{"compound": "reaction of adsorbed HF with adsorbed O to form adsorbed OH and adsorbed F on platinum (111)", "method": "r2SCAN+rVV10//rev-vdW-DF2", "remark": "the same calculation in rev-vdW-DF2 missed its lab check; the top lies below the separated reactants or products", "activation barrier from the separately adsorbed reactants [eV]": 0.28}
{"compound": "Ru(Me-amd)2(CO)2 adsorbed on Ru(10-15) precovered with 5.9 NH per nm²", "system": "1.69 nm² cell, Me-amd: N,N'-dimethylacetamidinate", "method": "optB88-vdW//rev-vdW-DF2", "remark": "the same calculation in rev-vdW-DF2 missed its lab check on clean surfaces; the layer rearranges into a higher form than its reference, and a lower one may exist; an adsorbed state may be short-lived; the search may have missed a lower arrangement of the layer", "change in adsorption energy from the clean surface (positive if weaker) [eV]": 2.70}
{"compound": "a-InZnO (In:Zn = 2:1)", "system": "Zn atom (bonded to 4 O; 3.05 Å from the defect) at an O vacancy (charge 0; the missing O was bonded to 3 In; nearest metals In at 1.9 Å, In at 2.0 Å, In at 2.5 Å, Zn at 3.0 Å and Zn at 3.1 Å)", "method": "LAK on r2SCAN geometries", "remark": "such values missed their lab check; a learned potential made the glass", "quadrupole coupling C_Q of ⁶⁷Zn [MHz]": -18.0}
{"compound": "ligand redistribution SiH2I2(g) + In(CH3)3(g) → SiHI2CH3(g) + InH(CH3)2(g)", "method": "CCSD(T)//ωB97X-D3(BJ)", "remark": "not checked against measurements", "reaction enthalpy at 298 K [kJ/mol]": -31.3}
{"compound": "initially clean ZrN(100) after adsorption of 9.5 O atoms per nm²", "system": "removal of one surface atom as ZrO2(g), 0.84 nm² cell", "method": "RPBE//r2SCAN+rVV10", "remark": "not checked against measurements; a rebuilt layer, which a real surface needn't reach; an upper bound; the slab may be too thin", "removal energy (at the easiest site found, with any ligands taken from the surface) [eV]": 7.84}
{"compound": "GeS2 (amorphous)", "system": "one CH4 molecule, at one cell's bottleneck, in a ring of 12 Ge and 12 S atoms, centred 2.61 Å from the nearest atom of the undisturbed glass, closest contact H to S 2.55 Å, at the transition state", "method": "r2SCAN+rVV10", "remark": "a learned potential made the glass", "harmonic wavenumber of the guest with the glass held still (7th highest mode) [cm-1]": 1310, "harmonic wavenumber of the guest with the glass held still (8th highest mode) [cm-1]": 1310, "harmonic wavenumber of the guest with the glass held still (9th highest mode) [cm-1]": 1300, "harmonic wavenumber of the guest with the glass held still (10th highest mode) [cm-1]": 350, "harmonic wavenumber of the guest with the glass held still (11th highest mode) [cm-1]": 230, "harmonic wavenumber of the guest with the glass held still (12th highest mode) [cm-1]": 170}
{"compound": "Si on Mo's site in a stack of monoclinic HfO2(010) between Mo(110) electrodes", "system": "in the electrode's outer plane at interface 1, at a site bonded to 10 Mo + 1 O, 9.4×10¹³ per cm²", "method": "DFT-PBEsol", "remark": "one site in one model", "Bader charge of the Si atom [e]": -0.42}
{"compound": "Ca adatom on a free-standing 1T-SnS2 monolayer with a nearest-neighbour S divacancy across the layer, one vacancy in the top and one in the bottom face", "method": "HSE06+rVV10 on r2SCAN+rVV10 geometries", "remark": "not checked against measurements; may not be converged", "barrier to pass through the sheet from where it lands [eV]": 2.40}
{"compound": "the aqueous cleavage of the Si-O bond of Si(OSiH3)F2-OSiH3 (a cluster model of SiO2) by acid hydrolysis with H3O⁺", "system": "no further explicit waters, etchant at 1 mol/L, associative path", "method": "PBE0-D3(BJ)/SMD//B3LYP-D4", "remark": "this method missed its lab check; the change with temperature is unreliable; with so few waters the barrier may be far off", "log10 of the Eyring rate per bond in s⁻¹ (80 °C, 1 mol/L of etchant)": -3.8, "log10 of the Eyring rate per bond in s⁻¹ (160 °C, 1 mol/L of etchant)": -1.9}
{"compound": "wurtzite aluminum nitride", "system": "native Al interstitial (Al_i), net spin 1 μB at charge 0 and 0 μB at charge -1, in a metastable form at charge -1", "method": "DFT-r2SCAN", "remark": "this method missed its lab check", "transition level above valence band (0/-1) [eV]": 4.76, "transition level below conduction band (0/-1) [eV]": 0.15}
{"compound": "gaseous Nb(SiMe3)F4", "system": "name: tetrafluoro(trimethylsilyl)niobium", "method": "B2GP-PLYP-D3(BJ)//ωB97X-D3(BJ)", "remark": "not checked against measurements", "vertical ionization energy [eV]": 9.26, "adiabatic ionization energy (the cation is rearranged) [eV]": 7.14, "vertical electron affinity [eV]": 0.87, "adiabatic electron affinity [eV]": 1.73, "anion vertical detachment energy [eV]": 2.34}
{"compound": "m-hafnia", "system": "La–Nb complex (La_Hf–Nb_Hf), charge +1, spin 1/2, about C1 symmetry, nucleus: Hf with 7 O at 2.02 to 2.22 Å, 2.22 Å from the atom with the most spin", "method": "DD-PBE0 on HSE06 geometries", "net spin on the atom (in its Voronoi cell) [electrons]": -0.004}
{"compound": "the reaction CH* → C* + H* on Al-terminated D023-ZrAl3(110)", "method": "harmonic transition-state theory on r2SCAN+rVV10//rev-vdW-DF2", "remark": "the same calculation in rev-vdW-DF2 missed its lab check on barriers; the surface itself rearranges", "log10 of the forward rate constant in s⁻¹ (200 °C)": -5.8, "log10 of the forward rate constant in s⁻¹ (300 °C)": -2.5, "log10 of the forward rate constant in s⁻¹ (400 °C)": -0.2, "log10 of the backward rate constant in s⁻¹ (300 °C, per site at unit coverages)": 3.8}
{"compound": "a-In2O3", "system": "O atom (bonded to 3 In; 3.81 Å from the defect) at interstitial H (charge +1; as a hydroxyl; nearest metals In at 2.5 Å, In at 2.6 Å, In at 2.7 Å, In at 2.8 Å and In at 2.9 Å)", "method": "HSE06 on r2SCAN geometries", "remark": "such values missed their lab check; a learned potential made the glass", "quadrupole coupling C_Q of ¹⁷O [MHz]": 4.49}
{"compound": "interstitial C at the coincidence interface of Si-terminated CoSi2(111) with N-terminated wurtzite AlN(000-1)", "system": "most stable site, one solute atom per 1.10 nm², matched at 9:13 surface cells, rotated by 13.9°, AlN strained by 0.7% and 0.7%", "method": "DFT-r2SCAN", "remark": "an idealized interface, with no sites tried inside the AlN", "Bader charge of the C solute [e]": -2.72}
{"compound": "alpha-quartz germania", "space_group": "P3121, No. 152", "system": "Mg substitutional on Ge (Mg_Ge), charge -1, spin 1/2, about C2 symmetry, nucleus: Ge with 4 O at 1.74 to 1.76 Å, 1.74 Å from the atom with the most spin, mean of 2 alike", "method": "DFT-HSE06", "quadrupole coupling eQVzz/h of ⁷³Ge [MHz]": 19.7, "field-gradient asymmetry η": 0.68, "net spin on the atom (in its Voronoi cell) [electrons]": -0.005, "net s spin on the atom (in its PAW sphere) [electrons]": -0.005, "net p spin on the atom (in its PAW sphere) [electrons]": -0.007, "net d spin on the atom (in its PAW sphere) [electrons]": 0.005}
{"compound": "(111)-oriented CoSi2 with a bare surface ending in the atomic planes Si, Co, Si", "system": "surface Co atom (bonded to 7 Si, and to Ni of the adsorbate; 0.5 Å below the adsorbate-free surface's top heavy atom) beside intact adsorbed NiCp2, coverage 0.91 per nm²", "method": "r2SCAN on r2SCAN+rVV10 geometries", "remark": "partly dissociated, with a bond stretched by over 18%", "Bader charge of Co (ground state) [e]": -0.99, "Bader charge of Co (with the core hole, counting its charge) [e]": -0.71}
{"compound": "PbTiO3 (perovskite, 8 f.u. cell, 4 Zr in place of Ti)", "system": "one quasi-random cell, stress-free, space group Cc, pseudocubic axes a ≤ b ≤ c", "method": "r2SCAN+rVV10", "remark": "not checked against measurements", "lattice constant a [Å]": 4.012, "lattice constant b [Å]": 4.090, "lattice constant c [Å]": 4.090, "volume per formula unit [Å³]": 67.11, "mean bond angle at the anions that join octahedra [degrees]": 163.6, "largest deviation of a cell angle from 90° [degrees]": 0.6}
{"compound": "one adsorbed Al atom on a (110)-oriented Mo substrate compressed by 3% along both in-plane directions", "method": "r2SCAN+rVV10", "remark": "this method missed its lab check on metal adatoms", "adsorption energy from the free atom (negative if bound) [eV]": -4.123}
{"compound": "hexagonal lanthana", "space_group": "P-3m1, No. 164", "system": "Ge–Y complex (Ge_La–Y_La), charge 0, spin 1/2, about Cs symmetry, nucleus: La with 7 O at 2.34 to 2.70 Å, 3.45 Å from the atom with the most spin, mean of 2 alike", "method": "DD-PBE0 on HSE06 geometries", "remark": "this charge is never the stable one", "net spin on the atom (in its Voronoi cell) [electrons]": 0.005}
{"compound": "gallium and lutetium co-doped AlN, rocksalt phase, at 12.5% and 12.5% of the cation sites, respectively", "system": "stress-free, one quasi-random Al36Ga6Lu6N48 cell", "method": "DFT (LDA)", "remark": "the same calculation in r2SCAN+rVV10 missed its lab check", "energy relative to the wurtzite phase [meV per formula unit]": 269.6}
{"compound": "an extra Ir atom in amorphous La2Si2O7", "system": "charge 0, mean over cells' lowest sites", "method": "r2SCAN+rVV10 on r2SCAN geometries", "remark": "not checked against measurements; a learned potential made the glass", "solution energy (against bulk Ir) [eV]": 3.20, "solution energy (against a free Ir atom) [eV]": -4.37}
{"compound": "a-GaZnO (Ga:Zn = 5:1)", "system": "Ga atom (bonded to 5 O; to 4 O without the defect; 3.50 Å from the defect) at an O vacancy holding one H (charge -1; as H on metal; the missing O was bonded to 2 Ga and 1 Zn; nearest metals Ga at 1.4 Å, Ga at 1.8 Å, Zn at 2.8 Å, Ga at 3.2 Å and Ga at 3.3 Å)", "method": "DFT-r2SCAN", "remark": "such values missed their lab check; a learned potential made the glass; metals trap two of the electrons", "quadrupole coupling C_Q of ⁷¹Ga [MHz]": 12.8, "field-gradient asymmetry η": 0.23}
{"compound": "acid dissociation [ScF2(H2O)4]⁺ ⇌ [ScF2(OH)(H2O)3] + H⁺ in water", "method": "PBE0-D3(BJ)/SMD//B3LYP-D4 with no outer waters and a literature proton hydration energy", "remark": "the same calculation in ωB97M-V/SMD missed its lab check; the method's mean absolute error on like measurements is 4.1 log units", "pKa at 25 °C": 6.9}